| crystal | symmetry | system | theory | remark | result |
|---|---|---|---|---|---|
| IrAl | Pm-3m | nitrogen interstitial defect (N_i) | LAK + defect scattering theory | not checked against measurements; may not be converged with the cell's size; spin-orbit coupling would change it | dρ_0/dc (c → 0) 47.9 μΩ cm per at.% |
| Al8Mo3 | C2/m, No. 12 | Cl-for-Al substitution, Wyckoff 4i Al site, nearest atom Al at 2.65 Å, cell angle β = 101° | RPBE + defect scattering theory | not checked against measurements; only the initial slope, as a whole at.% may add far less; may not be converged with the cell's size | Δρ_0,avg/c in the dilute limit 4800 μΩ cm per at.% |
| Mo | Im-3m | copper at a substitutional site (CuMo) | LAK + defect scattering theory | - | dρ_0/dc (c → 0) 5.78 μΩ cm per at.% |
| NiSi | Pnma | fluorine replacing silicon (FSi) | RPBE + defect scattering theory | not checked against measurements | Δρ_0,avg/c in the dilute limit 28.5 μΩ cm per at.% |
| VSi2 | P6222 | germanium replacing vanadium (Ge_V) | LAK + defect scattering theory | not checked against measurements; only the initial slope, as a whole at.% may add far less | Δρ_0,avg/c in the dilute limit 75.9 μΩ cm per at.% |
| Ir | Fm-3m | hydrogen interstitial defect (H_i) | RPBE + defect scattering theory | spin-orbit coupling would change it | dρ_0/dc (c → 0) 0.215 μΩ cm per at.% |
| TaSi2 | P6222 | silicon monovacancy (VSi) | LAK + defect scattering theory | not checked against measurements | Δρ_0,avg/c in the dilute limit 44.6 μΩ cm per at.% |
| CoSi2 | Fm-3m | platinum interstitial defect (Pt_i) | RPBE + defect scattering theory | not checked against measurements | dρ_0/dc (c → 0) 6.81 μΩ cm per at.% |